DFT results

According to DFT (LDA), PdP2 (C2/c) (+1.5% biaxial strain in the (001) plane) has an E_strain of 4.808 meV/atom and a mean in-plane stress σ∥ (positive = tensile) of 3.132 GPa.
At the DFT (PBE) level, rutile zinc difluoride ((001) plane strained biaxially by +0.8%) shows an E_strain of 0.346 meV/atom and a mean in-plane stress σ∥ (positive = tensile) of 0.939 GPa.
According to MACE-MPA-0 (machine-learned potential), HfTiZr2O8 (#2) (+3% (001) biaxial strain, out-of-plane dimension fixed) has an E_strain of 28.14 meV/atom and a mean in-plane stress σ∥ (positive = tensile) of 11.26 GPa.
At the DFT (PBE) level, AuAlSb4O12 (#10) ((010) plane strained biaxially by +0.8%) shows an E_strain of 0.811 meV/atom and a mean in-plane stress σ∥ (positive = tensile) of 1.280 GPa.
According to PET-OMat-S (machine-learned potential), Y3Sc3InN7 (#160) ((0001) plane strained biaxially by -1.5%) has an E_strain of 7.302 meV/atom and a mean in-plane stress σ∥ (positive = tensile) of -6.134 GPa.
At the PET-OMat-S (machine-learned potential) level, NbMoN2 (#25) ((001) plane strained biaxially by -2.4%) shows an E_strain of 28.10 meV/atom and a mean in-plane stress σ∥ (positive = tensile) of -18.13 GPa.
According to PET-OMat-S (machine-learned potential), Ga2AlN3 (#146) ((0001) plane strained biaxially by +1.2%) has an E_strain of 4.288 meV/atom and a mean in-plane stress σ∥ (positive = tensile) of 4.873 GPa.
At the DFT (PBEsol) level, SiGeO4 (#109) (+2% [001] uniaxial strain) shows an E_strain of 5.183 meV/atom and a σ_uniaxial (tensile > 0) of 9.475 GPa.
At the SevenNet-0 (machine-learned potential) level, InGa3As3Sb (Amm2) (+1.5% shear strain between [010] and [100]) shows an E_strain of 0.285 meV/atom and a stress in shear of 0.230 GPa.
According to DFT (PBEsol), zirconium titanate (#8) (+0.8% [010] uniaxial strain) has an E_strain of 0.434 meV/atom and a σ_uniaxial (tensile > 0) of 1.501 GPa.
According to PET-OMat-S (machine-learned potential), Cr3MnSe4 (#10) (+3.6% [100] uniaxial strain) has an E_strain of 4.208 meV/atom and a σ_uniaxial (tensile > 0) of 2.057 GPa.
At the PET-OMat-S (machine-learned potential) level, TaVN2 (#156) (-2% [0001] uniaxial strain) shows an E_strain of 7.146 meV/atom and a σ_uniaxial (tensile > 0) of -10.64 GPa.